an N dangling bond (backed by three Ga) with added H near the interface of Si3N4 on GaN(1-100) (0.8 Å into the GaN from interface 1) was studied in DFT-r2SCAN (remark: one site in one model; the carrier is trapped on other atoms nearby; a lower structure may be missing; not checked against measurements), where its H dissociation energy to an interstitial site 5.3 Å into GaN, EF at EV of GaN (positive if bound) equals 2.18 eV and its binding energy (positive if bound) relative to interstitial H 5.3 Å into the GaN, Fermi level at mid-gap of GaN equals 3.37 eV.
Within DFT (LDA), zinc blende GaN with Zn on 8.33% of the cation sites and Sn on 8.33% of the cation sites (stress-free, one quasi-random Ga40Zn4Sn4N48 cell) (remark: not checked against measurements) is found to have a cell parameter a of 4.499 Å.
Within transition-state theory on r2SCAN+rVV10, the reaction Ta-O + CH3OH → Ta-OCH3 + H-O of one molecule with one Ta-O bond in Ta₂O₅ glass (bond selected as typical, Ta–O distance 2.11 Å, first shell of 6 O for the attacked Ta and 3 Ta for the leaving O, Ta–O–Ta angles involving the bond 104°, 127°) (remark: not checked against measurements; a learned potential made the glass; other bonds change too; the search is unsure in glasses with a metal; the attacked bond doesn't fully break; includes a lasting rearrangement of the glass; no tunnelling or back reaction) is found to have a log10 of the rate in s⁻¹, normalized per bond, at the equilibrium gas loading for 1 bar and 400 °C of -12.5 and a log10 of the rate in s⁻¹, normalized per bond, at the equilibrium gas loading for 1 bar and 900 °C of -5.8.
Sr on Ga's site in β-Ga2O3 in C2/m (charge +1, spin 1, on the Ga site with 6 O at a mean 2.00 Å, about Cs symmetry, nucleus: Sr with 7 O at 2.25 to 2.87 Å, part of the defect, 2.39 Å from the atom with the most spin) was studied in r2SCAN on HSE06 geometries (remark: a lower, rearranged state exists; the isotropic part lacks core polarization), where its ⁸⁷Sr Fermi contact constant a equals -6.68 MHz and its dipolar hyperfine coupling constant T of ⁸⁷Sr (A∥ = a_iso + 2T) equals -2.56 MHz.
Within DFT-r2SCAN, an O atom (bonded to 1 Ga and 2 Zn at 1.83 to 2.06 Å) in amorphous Ga-Zn oxide (Ga:Zn = 1:2) (defect-free, quenched sample 5) (remark: such values missed their lab check; a learned potential made the glass) is found to have a ¹⁷O quadrupole coupling C_Q (eQV_zz/h) of 4.09 MHz and an asymmetry parameter η of the electric field gradient tensor of 0.40.
Within r2SCAN+rVV10, TiBr₄ adsorbed on TiN(111) with a full monolayer of NH at the next N lattice sites (molecular adsorbate, areal density 1.08 nm⁻²) (remark: an idealized termination) is found to have an E_def,surf of 0.05 eV, an E_def(adsorbate) of 0.19 eV, an interaction term of the adsorption energy, with adsorbate and surface in their deformed geometries of -1.48 eV, a non-local dispersion part of the adsorption energy of -0.40 eV, an adsorption ΔZPE of -0.01 eV and a maximum harmonic frequency of the adsorbate of 375 cm⁻¹.
The reaction Si-H + HCl → Si-Cl + H2 of one molecule with one Si-H bond in H₁₂Si₁₀₈ model of a-Si:H with 10% H (reacting bond 1.49 Å long, chosen for a low transition-state energy, attacked atom Si bonded to H (1.49 Å) and three Si (2.40, 2.44, 2.47 Å), leaving atom H bonded to 1 Si) was studied in r2SCAN+rVV10 (remark: this method missed its lab check on reaction energies; a learned potential made the glass; some cells of the glass have a lower form), where its reaction free energy (25 °C, 1 bar of each gas, by-product in the gas phase) equals -0.59 eV, its reaction free energy (400 °C, 1 bar of each gas, by-product in the gas phase) equals -0.51 eV and its reaction free energy (900 °C, 1 bar of each gas, by-product in the gas phase) equals -0.43 eV.
the dissociation of adsorbed SiCl₂I into adsorbed SiCl₂ and I on Mo/Si-terminated tetragonal MoSi₂(110) was studied in harmonic transition-state theory on optB88-vdW//rev-vdW-DF2 (remark: the same calculation in rev-vdW-DF2 missed its lab check on barriers), where its log10(k_rev/s⁻¹) at 300 °C, per site at unit coverages equals 12.1.
interstitial O near the Ge(001)/HfO₂ interface (1.1 Å into the Ge from interface 1, the upper (001) face of Ge against HfO2, bonded to 2 Ge at charge +2, bonded to 1 Ge + 1 Hf at charge -2) was studied in DFT-r2SCAN (remark: one site in one model; includes a wider rearrangement of the stack; not converged with the cell's size; the same calculation in HSE06 missed its lab check), where its +2/0 trap level above the germanium valence band edge equals 0.13 eV.
gaseous RhI2 (name: rhodium diiodide) was studied in G0W0@ωB97X-D3(BJ)//ωB97X-D3(BJ) (remark: not checked against measurements; a ground state's spin is unsure), where its electron binding energy of occupied level 1, numbered downward from the highest with degenerate levels taken together equals 9.5 eV, its electron binding energy of occupied level 2, numbered downward from the highest with degenerate levels taken together equals 9.6 eV, its electron binding energy of occupied level 3, numbered downward from the highest with degenerate levels taken together equals 9.7 eV, its electron binding energy of occupied level 4, numbered downward from the highest with degenerate levels taken together equals 10.3 eV, its electron binding energy of occupied level 5, numbered downward from the highest with degenerate levels taken together equals 10.3 eV and its electron binding energy of occupied level 6, numbered downward from the highest with degenerate levels taken together equals 10.3 eV.
Within r2SCAN+rVV10, a free-standing (101) slab of polar orthorhombic (Pca21) Hf₀.₅Zr₀.₅O₂ with 8 cation layers (polar axis: c, cation order: alternating Hf/Zr planes, added O (as peroxide): 1 per face per 37 Å² cell) (remark: not checked against measurements; the bare film is only metastable; it may have no barrier to the lower form; only metastable) is found to have a change in ionization potential relative to the bare film (from the bulk VBM, averaged over both surfaces) of 0.74 eV.
Vanadium (V, which isn't a vacancy) on Si's site in Si2N2O in Cmc21 (charge 0, spin 1/2, about C1 symmetry, nucleus: N with 2 Si at 1.71 to 1.72 Å and 1 V at 1.84 Å, 1.84 Å from the atom with the most spin) was studied in PBEsol on HSE06 geometries (remark: the sign means little, as η is near 1), where its quadrupolar coupling constant CQ for nitrogen-14 equals 0.59 MHz.
the reaction Si2H6* + F* → SiH3SiH2* + HF* on Ir(211) precovered with 12.8 F per nm² (1.09 nm² cell) was studied in RPBE//rev-vdW-DF2 (remark: the layer rearranges into a higher form than its reference, and a lower one may exist; a pose with a barely broken bond is lower; an adsorbed state may be short-lived; it may split as it lands; an earlier saddle may be higher; the top lies below the separated reactants or products), where its energy barrier measured from the isolated adsorbed reactants equals -0.46 eV.
Within r2SCAN+rVV10, the band of the Hf-O stretch of OH bonded to two Hf (the lower in wavenumber of 2 such; one mode per cell) at the reacting site before the step O-HfCl3* + H2O → O-HfCl2(OH)* + HCl (earlier: HfCl4 binds at O-H and loses Cl as HCl) on hydroxylated monoclinic HfO2(-111), with 2.3 terminal OH and 2.3 bridging OH per nm² (1.3 nm² cell) (remark: such values missed their lab check in r2SCAN+rVV10; less sure, as it couples to atoms that were held) is found to have a harmonic vibrational frequency of 438 cm⁻¹ and a ν̃_harm with H replaced by ²H of 423 cm⁻¹.
Within HSE06-D3(BJ)//r2SCAN+rVV10 with a CCSD(T) cluster correction, the etch step (*O)SiF3 + HCl(g) + H2O(g) → *OH + H2O(g) + SiClF3(g) (HCl breaking the last Si-O back bond, with H2O as the proton's relay; once the site has reacted with 2 HF) on single-silanol-terminated (101) surface of α-cristobalite SiO₂ with a hydroxyl density of 4.9 nm⁻² (1.63 nm² supercell) (remark: r2SCAN+rVV10 missed its lab check on barriers; a higher saddle may lie on the way; the saddle covers only a later part of the step; the saddle may be that of another motion) is found to have an energy of the transition state with respect to the infinitely separated reactants of 0.29 eV.
Within r2SCAN-D4//ωB97X-D3(BJ), the gas-phase ligand-exchange reaction WBr₅ + GeH₄ → WHBr₄ + GeH₃Br (remark: not checked against measurements; strong spin-orbit coupling is left out) is found to have a 298 K activation enthalpy for the doublet channel measured from the separated-reactant asymptote of 67.6 kJ/mol.
the gas-phase reaction Co(Me-amd)2 → Co(Me-amd)(CH3) + CH3NCNCH3 (Me-amd: N,N'-dimethylacetamidinate) was studied in PBE0-D3(BJ) (remark: the same calculation in ωB97M-V missed its lab check on main-group barriers; the saddle lies below the separated products; a ground state's spin is unsure; a bond opens before this saddle, over an unknown barrier), where its ΔS‡(298 K, 1 bar), single step equals 23 J/(mol K).
Within transition-state theory with Eckart tunneling on PBE0-D3(BJ)//ωB97X-D3(BJ), the protonolysis reaction Hf(OH)₂Cl₂(g) + H₂O(g) → Hf(OH)₃Cl(g) + HCl(g) (remark: the same calculation in ωB97M-V missed its lab check on rates) is found to have a log₁₀[k∞(100 °C)/(cm³ molec⁻¹ s⁻¹)] of -16.4, a log₁₀[k∞(200 °C)/(cm³ molec⁻¹ s⁻¹)] of -15.7, a log₁₀[k∞(300 °C)/(cm³ molec⁻¹ s⁻¹)] of -15.2 and a log₁₀[k∞(400 °C)/(cm³ molec⁻¹ s⁻¹)] of -14.8.
Within G0W0@ωB97X-D3(BJ)//ωB97X-D3(BJ), gaseous AlF3(CO) (name: carbonyltrifluoroaluminium) (remark: not checked against measurements) is found to have an electron binding energy of occupied level 2, numbered downward from the highest with degenerate levels taken together of 15.2 eV, an electron binding energy of occupied level 3, numbered downward from the highest with degenerate levels taken together of 16.4 eV, an electron binding energy of occupied level 4, numbered downward from the highest with degenerate levels taken together of 17.0 eV, an electron binding energy of occupied level 5, numbered downward from the highest with degenerate levels taken together of 18.6 eV, an electron binding energy of occupied level 6, numbered downward from the highest with degenerate levels taken together of 19.1 eV and an electron binding energy of occupied level 7, numbered downward from the highest with degenerate levels taken together of 21.9 eV.
A Zn atom (bonded to 5 O; to 4 O without the defect; 3.46 Å from the defect) at interstitial H (charge +1; as a hydroxyl; nearest metals Zn at 2.3 Å, Zn at 2.5 Å, Zn at 2.5 Å, Zn at 2.6 Å and Ga at 2.8 Å) in amorphous In-Ga-Zn oxide (In:Ga:Zn = 2:1:3) was studied in DFT-r2SCAN (remark: not checked against measurements; a learned potential made the glass; without the cell's charged background, about 0.2 eV higher per unit of positive charge; with the core hole its sign may differ), where its initial-state contribution to the Zn 1s binding energy shift from the average over Zn atoms in the defect-free film equals -0.12 eV and its change in the atom's initial-state Zn 1s binding energy on introducing the defect equals 0.08 eV.
Within ωB97X-D3(BJ), the gas-phase ligand-exchange reaction AlH₂Cl + BH₃ → AlH₃ + BH₂Cl is found to have a R_Al–Cl (reacting bond in reactant 1) of 2.10 Å, a Mayer bond index for the Al-Cl bond that reacts in the first reactant of 1.18, an atomic charge of Al in the first reactant from Hirshfeld population analysis of 0.52 e, a r(B-H) for the reacting bond of reactant 2 of 1.20 Å, a Mayer's bond order for the reacting boron-hydrogen bond in the second-listed reactant of 0.98 and a q_Hirshfeld(B) in reactant 2 of 0.18 e.
The substitutional-interstitial Co-O pair (Co on the Cu site) in Cu (copper) in Fm3̄m (cell with 108 lattice sites, defect–defect distance 4.04 Å, 1 bridging host atom, O 6-fold coordinated to Cu) was studied in DFT-r2SCAN (remark: not checked against measurements; a lower filling of the d orbitals may be missing), where its E_bind (> 0 attractive, < 0 repulsive) equals 0.012 eV.
the CH₃CH₂CH₂* → CH₃CHCH₂* + H* step on the (101) face of Al/Cu-terminated θ-CuAl₂ was studied in r2SCAN+rVV10//rev-vdW-DF2 (remark: the same calculation in rev-vdW-DF2 missed its lab check), where its forward activation barrier from the adsorbed reactant equals 1.32 eV.
the reaction Ti(N(CH3)2)4(g) + 6 Al(CH3)2Cl(g) + 5/2 H2(g) → Al3Ti(s) + 3 Al(CH3)Cl2(g) + 4 CH3NCH2(g) + 9 CH4(g) was studied in RPBE//rev-vdW-DF2 (remark: this method missed its lab check, putting depositions too far uphill), where its electronic energy of reaction equals -1.78 eV, its ΔG at 200 °C with each gas at 1 bar equals -4.92 eV, its ΔG at 300 °C with each gas at 1 bar equals -5.58 eV and its ΔG at 400 °C with each gas at 1 bar equals -6.23 eV.